Formula, System, Method, Remark, ⁷⁵As isotropic hfcc [MHz], "b(⁷⁵As) (anisotropic hf term, A∥ = a + 2b) [MHz]"
AsGa, "hydrogen–magnesium defect pair (Hᵢ–Mg(Ga)), charge -1, spin 1/2, about Cs symmetry, nucleus: As with 4 Ga at 2.44 to 2.46 Å, 5.73 Å from the atom with the most spin", HSE06 hybrid DFT, this charge is never the stable one; not fully relaxed; the isotropic part lacks core polarization; in a test radical the isotropic part was over 25% off the all-electron value, 213, 16.3